DFT results

| formula | symmetry | system | method | ħω_min of the three B normal modes (frozen host) [meV] | second-lowest of the three local vibrational mode energies of B (host atoms fixed) [meV] | highest B vibrational frequency ħω in the rigid-lattice approximation [meV] |
|---|---|---|---|---|---|---|
| CoSi2 | Fm-3m | B trapped at a vacancy of Co, B next to 8 Si | r²SCAN | 50 | 50 | 50 |